O vacancy near the interface of a-SiO<sub>2</sub> on ML MoS<sub>2</sub>, 2-coordinated site (all Si) in amorphous SiO<sub>2</sub>, 7.5 Å away from interface 1 | HISS (remark: one site in one model; includes a wider rearrangement of the stack; not converged with the cell's size; the same calculation in HSE06 missed its lab check) | transition level above valence band of monolayer MoS2 (+2/0): 0.06 eV